Simulation summary

When C4 Si1 Ti1 W2 (P3m1, #156) is calculated with r2SCAN, the volume is 12 Å3/atom.
When the point defect Zr_Nb in Co1 Mo1 Nb2 (Fm-3m, #225) (site fraction 1/16) is calculated with r2SCAN, the electronic density of states near the Fermi level (within about 0.4 eV) is 0.630 states/eV per atom, the spin polarization ratio near the Fermi energy is 31.14 %, the cell spin magnetic moment is 9.249 Bohr magnetons and the largest single-site spin moment (m_max) is 1.494 Bohr magnetons.